{"compound": "Al9Ni2Sr", "space_group": "P6/mmm, No. 191", "system": "neutral aluminum vacancy (VAl) (10-fold site), 24-atom cell, from the pure elements", "method": "rSCAN", "remark": "doubtful: it includes the strain energy of another functional's geometry", "defect formation enthalpy ΔHf [eV]": 1.02}
{"compound": "Pb6S5Te", "space_group": "P2/m, No. 10", "system": "(110) surface plane, 7.3 Å film", "method": "HSE06 hybrid DFT", "surface energy γ [J m⁻²]": 0.27}